We ran HSE06@PBE on hexagonal InGaS2 (P-6m2) (-3% uniaxial strain along [0001]) and found that its calculated band gap is 1.60 eV. When monoclinic La2ScAlO6 (C2/m) is calculated with HSE06, the calculated band gap is 5.46 eV.